DFT results

NbGe2 (I4/mmm), on the lattice of VGe2 by PBEsol -> lowest zone-center optical phonon frequency (negative if imaginary) 208.3 1/cm